First-principles data

In₄Hf₂Y (I4/mmm) was studied in r²SCAN+rVV10, where its formation energy equals -0.3 eV atom⁻¹.

Within the study of doping limits (r²SCAN, against HSE06's band edges), InAuSe₂ (I-42m) is found to have an upper limit of the Fermi level under n-type doping, measured down from the CBM of 0.42 eV, a Fermi-level limit for hole doping, measured upward from the top of the valence band of 0.32 eV and a higher of the two doping limits, each measured into the gap from its band edge of 0.42 eV.

Within r²SCAN, SnSr (Cmcm) is found to have a rigidity modulus of 24 GPa and a Young's modulus E of 58 GPa.

Within r²SCAN+rVV10, MgAg₆S₄ (P4₂/nmc) is found to have a net magnetic moment μ of 0.0 μ_B/atom.

Within r²SCAN+rVV10, an In₂Sr(20-23) slab (P6₃/mmc) is found to have a surface energy γ of 0.9 J/m^2.

Within r²SCAN+rVV10, a GeSiTe₃(0001) slab (P-31m) is found to have a surface energy γ of 0.2 J/m^2.

Within r²SCAN+rVV10, a PdCu₂Te₆(10-11) slab (P-31m) is found to have a surface energy γ of 0.5 J/m^2.

a Bi₂La₃Te(010) slab (Immm) was studied in r²SCAN, where its surface energy γ equals 0.5 J/m^2.

a wolframite-type TaGaO₄(010) slab (P2/c) was studied in r²SCAN, where its E_vac − E_VBM equals 7.7 eV.

Within the study of adsorption in HSE06 (starting from r²SCAN+rVV10's structures), a Sn₅Se₆(0001) slab (R-3m) (slab: large) is found to have a CO adsorption energy (HSE06) of -0.01 eV.

Within r²SCAN+rVV10, a HgCsSbSe₃(110) slab (Cmc2₁) is found to have a surface energy γ of 0.3 J/m^2.

Within r²SCAN, the point defect V_S[0] in MoK₂S₄ (Pnma) is found to have a vacancy-induced change in total magnetic moment of 0.00 μB.